Simulation summary

compound	case	functional	remark	result
(Ga + Cl)-doped rutile TiO2 (8-f.u. cell, 1 Ti replaced with Ga, 1 O replaced with Cl)	lowest-energy arrangement identified, zero stress, space group Cm (No. 8), axes of the ideal rutile cell with a ≤ b	PBEsol on r2SCAN+rVV10 geometries	not checked against measurements	site-averaged aa component of the O Born effective charge tensor -2.72 e; mean Born charge of oxygen in the b direction -2.72 e; average c-axis Born charge of oxygen -3.36 e; site-averaged aa component of the Cl Born effective charge tensor -1.32 e; mean Born charge of chlorine in the b direction -1.32 e; average c-axis Born charge of chlorine -1.34 e
perovskite polymorph of CaZrO3	Pnma (No. 62), unstressed, pseudo-cubic axes ordered a ≤ b ≤ c	PBEsol on r2SCAN+rVV10 geometries	not checked against measurements	site-averaged aa component of the O Born effective charge tensor -2.70 e; mean Born charge of oxygen in the b direction -2.77 e; average c-axis Born charge of oxygen -2.77 e
Ruddlesden-Popper Sr4Ti3O10	(001) film clamped to the lattice of SrRuO3, space group I4/mmm, the ideal Ruddlesden-Popper cell's axes a ≤ b	PBEsol on r2SCAN+rVV10 geometries	not checked against measurements	site-averaged aa component of the O Born effective charge tensor -3.12 e; mean Born charge of oxygen in the b direction -3.12 e; average c-axis Born charge of oxygen -2.94 e
rutile TiO2 supercell (16 formula units) containing 1 oxygen vacancy and 2 Al substituting for Ti	(110) film commensurately strained to a RuO2 substrate, minimum-energy configuration among those examined, Cm symmetry, ideal rutile axes ordered a ≤ b	PBEsol on r2SCAN+rVV10 geometries	not checked against measurements; the rutile cell can't hold a distortion that may lower it; for one orientation of the dopants	site-averaged aa component of the O Born effective charge tensor -2.78 e; mean Born charge of oxygen in the b direction -2.78 e; average c-axis Born charge of oxygen -3.11 e